DFT results

Q: What does r2SCAN on HSE06 geometries give for Ru on Si's site in 4H-SiC (space group P63mc) (4H polytype, charge +1, spin 1/2, on the hexagonal site of Si, about C1 symmetry, nucleus: Ru with 4 C at 1.95 to 1.97 Å, part of the defect and with the most spin) (remark: sensitive to the k-mesh)?
A: The Voronoi spin population of the atom is 0.657 electrons.

Q: What does r2SCAN on HSE06 geometries give for W_Hf–Ba_Hf in m-HfO2 (charge -2, spin 1, about C1 symmetry, nucleus: Hf with 7 O at 2.04 to 2.24 Å, 3.35 Å from the atom with the most spin)?
A: The Voronoi spin population of the atom is 0.007 electrons.